First-principles data

- CCCH2O adsorbed on Ir(100): r2SCAN+rVV10//rev-vdW-DF2 (remark: the same calculation in rev-vdW-DF2 missed its lab check) formation energy (against CH4(g), H2O(g) and H2(g)) 3.59 eV
- Ir(C2H4)* on Al/Ir-terminated IrAl(110) precovered with 5.9 AlCl/nm², cell cross-section 1.02 nm^2: optB88-vdW//rev-vdW-DF2 (remark: the same calculation in rev-vdW-DF2 missed its lab check on clean surfaces) formation energy (against Ir(s), CH4(g) and H2(g)) 0.42 eV, change in adsorption energy from the clean surface (positive if weaker) -1.78 eV
- CH3O adsorbed on Al/Cu-terminated θ-CuAl2(101): rev-vdW-DF2 (remark: this method missed its lab check) formation energy (against CH4(g), H2O(g) and H2(g)) -0.19 eV
- adsorbed CHCHCCHCHCHCO on Rh(100): RPBE//rev-vdW-DF2 (remark: the same calculation in rev-vdW-DF2 missed its lab check) formation energy (against CH4(g), H2O(g) and H2(g)) 8.71 eV
- Ga substituting for As near the interface of HfO2 on GaAs(110), 5.2 Å into the GaAs from interface 1, the upper (110) face of GaAs against HfO2, at a site bonded to 4 Ga, Fermi level at the VBM of GaAs, against α-Ga and grey As: DFT-r2SCAN (remark: one site in one model; not checked against measurements) formation energy (charge +1) 2.58 eV, formation energy (charge 0) 2.48 eV, formation energy (charge -1) 2.64 eV, formation energy (charge -2) 3.07 eV
- interstitial H atom close to the interface of a-Al2O3 with bixbyite-type In2O3(001), 2.6 Å into the bixbyite In2O3 from interface 2, bonded to 1 O at charge +1, bonded to 1 Al + 1 In at charge -1, Fermi level at the VBM of bixbyite In2O3, against H2 molecules: DFT-r2SCAN (remark: one site in one model; not checked against measurements) formation energy (charge +1) -2.00 eV, formation energy (charge 0) 2.49 eV
- Ni(CH3CH(CH2)CH3)Cl adsorbed on Al-terminated NiAl(100): r2SCAN+rVV10//rev-vdW-DF2 (remark: the same calculation in rev-vdW-DF2 missed its lab check) formation energy (against Ni(s), CH4(g), HCl(g) and H2(g)) -0.37 eV
- TiSi2 (Cmcm), neutral missing Si atom: DFT-r2SCAN (remark: not checked against measurements) formation energy (against bulk Si) 0.71 eV
- SiH3SiH2SiH2 adsorbed on Si-terminated TaSi2(10-12) precovered with 7.9 Br per nm², cell cross-section 1.53 nm^2: optB88-vdW//rev-vdW-DF2 (remark: the same calculation in rev-vdW-DF2 missed its lab check on clean surfaces; the surface itself rearranges; the layer rearranges into a higher form than its reference, and a lower one may exist; the layer has a lower arrangement that the search missed; may include a further rebuilding of the surface) formation energy (against SiH4(g) and H2(g)) -0.03 eV
- substitutional Ga on the Si site near the a-SiO2/a-InGaZnO4 interface, model 2, 0.6 Å into the amorphous SiO2 from interface 1, at a site bonded to 4 O, Fermi level at the VBM of amorphous InGaZnO4, against α-Ga and Si: DFT-r2SCAN (remark: one site in one model; not checked against measurements) formation energy (charge 0) 4.89 eV, formation energy (charge -1) 5.05 eV
- O vacancy near the interface of HfO2/SiO2 on the Si(001) substrate, 0.8 Å into the amorphous SiO2 from interface 3, the second interface of SiO2 with HfO2, at a site bonded to 2 Hf + 1 Si, Fermi level at the VBM of Si, against O2 molecules: DFT-r2SCAN (remark: one site in one model; not checked against measurements) formation energy (charge +1) 6.53 eV
- Ni(CH2CHCH2)Cp adsorbed on Ni-terminated δ-Ni2Si(100) (axes b < a < c) precovered with 5.7 CH3 per nm², 1.05 nm² cell: RPBE//rev-vdW-DF2 (remark: the same calculation in rev-vdW-DF2 missed its lab check on clean surfaces) formation energy (against Ni(CH2CHCH2)Cp(g)) 0.66 eV